| formula | space group | system | method | remark | net magnetic moment [μB per atom] |
|---|---|---|---|---|---|
| xenotime-type HoAsO<sub>4</sub> | - | - | PBEsol+SOC | - | 0.6 |
| monoclinic Ca<sub>2</sub>RhF<sub>8</sub> | C2/m, No. 12 | (001) face, t<sub>film</sub> = 8.5 Å | HSE12s | - | 0.1 |
| Fe2HfF8 | I-42m | (110) surface, 3.5 Å film | HISS | - | 0.7 |
| trigonal SrFeO<sub>6</sub>I | P312, No. 149 | (11-20) face, t<sub>film</sub> = 10.4 Å | BLYP | not the ground state | 0.4 |
| rhombohedral Mn<sub>2</sub>Fe<sub>4</sub>Ni | R-3m, No. 166 | (11-20) face, t<sub>film</sub> = 6.0 Å | DFT (PBEsol) | doubtful | 0.1 |
| monoclinic Co<sub>4</sub>Ni | C2/m, No. 12 | - | vdW-DF2 | - | 1.4 |
| K<sub>2</sub>CuO<sub>2</sub> | - | (110) slab, ~11 Å thick, indexed on the ordered crystal's axes, outermost Cu replaced by Ni | HSE06 hybrid DFT | - | 0.3 |
| trigonal Eu<sub>2</sub>H<sub>3</sub>Br | P-3m1, No. 164 | (11-20) face, t<sub>film</sub> = 5.9 Å | HSE06 hybrid DFT | - | 2.3 |
| Pt3Ni | R-3m | (11-20) surface, 4.1 Å film | HSE06 hybrid DFT | - | 0.8 |
| tetragonal Cs<sub>4</sub>RuO<sub>4</sub> | I4/m, No. 87 | - | HSEsol | not the ground state | 0.2 |
| tetragonal Hf<sub>2</sub>CrSi<sub>2</sub> | P4/mbm, No. 127 | (100) face, t<sub>film</sub> = 6.4 Å | r2SCAN meta-GGA | - | 0.6 |
| tetragonal Tl<sub>2</sub>MnCl<sub>2</sub>Br<sub>4</sub> | I4/mmm, No. 139 | - | HSE06 hybrid DFT | - | 0.3 |
| tetragonal Fe2UP2 | #139 | - | DFT-LDA | - | 0.0 |
| Mn8CoNi3Al4 | P-43m | - | DFT (PBEsol) | doubtful | 0.4 |
| tetragonal Rh<sub>4</sub>Ni<sub>3</sub>Ge | I4/mmm, No. 139 | (100) face, t<sub>film</sub> = 3.8 Å | r2SCAN meta-GGA | - | 0.8 |
| tetragonal Co<sub>4</sub>Cu | I4/m, No. 87 | (110) face, t<sub>film</sub> = 11.7 Å | DFT (PBEsol) | - | 1.4 |